Crystal & Case & Method & Remark & Thermodynamically stable charge state for all Fermi levels in the gap of amorphous InGaZn4O7 [e] \\
\hline
Hf on Zn's site near the interface of amorphous HfO2 on amorphous InGaZn4O7 & 7.0 Å into the amorphous InGaZn4O7 from interface 1, at a site bonded to 4 O & r2SCAN & one site in one model; shallow levels aren't counted & 2 \\